Simulation summary

SrNiF6 in R-3m, rhombohedral by PBEsol → formation energy -2.4 eV per atom
ScCuIn in P6_3/mmc, hexagonal by PET-OMat-S (machine-learned potential) → formation energy -0.3 eV per atom
TlHBr2 in I4/mcm by LDA (remark: doubtful: it includes the strain energy of another functional's geometry) → formation energy -0.7 eV per atom
BaZnO2 (barium zincate) in Pna2_1, orthorhombic by SevenNet-l3i5 (machine-learned potential) → formation energy -2.0 eV per atom
Cs2Tl3IBr4 in Cm, monoclinic by r2SCAN → formation energy -1.4 eV per atom
Sr2Pt2AlGa3Si2 in C2 by PBEsol → formation energy -0.7 eV per atom
MgPtO3 in R3c by BEEF-vdW (remark: doubtful: it includes the strain energy of another functional's geometry) → formation energy -1.4 eV per atom
In2GaP2As in Cm, monoclinic by r2SCAN → formation energy -0.4 eV per atom
MnFe3Pt4Ni8 in Pmm2, orthorhombic by r2SCAN → formation energy -0.2 eV per atom
Sb4Se4TeS in C2/m by rev-vdW-DF2 → formation energy -0.2 eV per atom
Tl2SnFCl5 in I4mm, tetragonal by LDA (remark: doubtful: it includes the strain energy of another functional's geometry) → formation energy -1.3 eV per atom
Sr2CdSb2 in Cmc2_1, orthorhombic by MS0 (remark: doubtful: it includes the strain energy of another functional's geometry) → formation energy -0.9 eV per atom
Mg3Au2Ge4 in C2/m, monoclinic by PBEsol → formation energy -0.2 eV per atom
GaAl3As3Sb in Amm2 by r2SCAN+SOC (remark: doubtful: it includes the strain energy of another functional's geometry) → formation energy -0.5 eV per atom
Nb3Te4 in P6_3/m, hexagonal by PBEsol → formation energy -0.5 eV per atom
Rb2LiTiCl6 in P-3m1, trigonal by MACE-MPA-0 (machine-learned potential) → formation energy -2.0 eV per atom
SrScAgTe3 in P2_1/m, monoclinic by MS2 (remark: doubtful: it includes the strain energy of another functional's geometry) → formation energy -1.2 eV per atom
Ag2B2TeSe3 in P1, triclinic by PBEsol → formation energy 0.0 eV per atom
Fe9Mo3Co2 in Amm2 by r2SCAN (remark: doubtful) → formation energy 0.1 eV per atom
Ca2HfO4 in Pbam, orthorhombic by r2SCAN → formation energy -3.6 eV per atom
LaCoC in P2_1/c, monoclinic by PET-OMat-S (machine-learned potential) → formation energy -0.3 eV per atom
HfZrAuAg in P4mm, tetragonal by PET-OMAD-S (machine-learned potential) → formation energy -0.4 eV per atom
AlGa3Ge4O14 in P1, triclinic by SevenNet-l3i5 (machine-learned potential) → formation energy -1.9 eV per atom
RbHg in P-1 by HSE06 → formation energy -0.2 eV per atom